Simulation summary

1. cubic barium stannate: PBE incompressibility 134 GPa; vs expt.: bulk modulus 145.87 GPa (ceramic, 298 K, 95% dense, derived from measured E and G)
2. ZrTa$_2$Ga$_9$ [C2/m]: SevenNet-0 (machine-learned potential) incompressibility 107 GPa
3. ZrRuV [P$\bar{6}$2m]: PET-MAD-S 1.6 (machine-learned potential) incompressibility 146 GPa
4. KNaNiF$_6$ [F$\bar{4}$3m]: PBE+U incompressibility 31 GPa
5. BaSrTiSnO$_6$ [F$\bar{4}$3m]: SevenNet-l3i5 (machine-learned potential) incompressibility 152 GPa
6. Pb$_2$SiGeSn$_2$ [P3m1]: PET-OMat-S (machine-learned potential) incompressibility 37 GPa
7. Sc4InAl2N7 [R3m]: PET-OMAD-S (machine-learned potential) incompressibility 212 GPa
8. Ta$_2$VB$_6$ [R$\bar{3}$m]: PBE incompressibility 294 GPa
9. CeNi$_2$SiGe [I4mm]: PBE incompressibility 125 GPa
10. Rb$_2$AgSb [Cmcm]: PET-OMat-S (machine-learned potential) incompressibility 14 GPa
11. Mn$_2$SSe [P3m1]: PET-OMat-S (machine-learned potential) (remark: not the ground state) incompressibility 51 GPa
12. Li4Si3GeO10 [P1]: SevenNet-0+D3(BJ) (machine-learned potential) incompressibility 74 GPa